VHfSi2O7 in C2
functional: r2SCAN + spin-orbit coupling
μ_orb of V (spins ∥ [0.13 0 1]): -0.030 μB

Fe4LuGe2 in P42/mnm
functional: r2SCAN + spin-orbit coupling
Lu orbital moment for magnetization along the c axis: -0.021 μB
Fe orbital moment for magnetization along the c axis: 0.065 μB
μ_orb of Lu (spins ∥ a): -0.027 μB
μ_orb of Fe (spins ∥ a): 0.070 μB